Calculated properties

Crystal  Functional  Remark  Work of separation per unit area [J m-2]
the Σ11 (441)/(-2-25)[1-10] asymmetric tilt grain boundary in CsCl-type RuAl  r²SCAN  not checked against measurements  3.74
the Σ51 (117)[1-10] symmetric tilt grain boundary in diamond-cubic Ge  r²SCAN  not checked against measurements; may not be converged; may depend on the cell's size  1.78
(110) twin boundary in the monoclinic phase of HfO2  PBEsol  not checked against measurements; a lower structure may exist; the cut leaves faces that lie above the crystal's plain ones  2.81
Σ5 (001) twist grain boundary in CsCl-type IrAl  r²SCAN  not checked against measurements; a lower structure may exist  3.57
Σ59 [11-2](7-13) STGB in FCC Cu  r²SCAN  not checked against measurements  2.79
Σ9 (110) twist grain boundary in bcc Mo  r²SCAN  not checked against measurements  4.86
Σ3 [1-10] symmetric tilt GB with (111) boundary plane in fcc Rh  r²SCAN  not checked against measurements  4.39
Σ25 (710)[001] symmetric tilt grain boundary in rock-salt TiN  PBEsol  not checked against measurements  1.44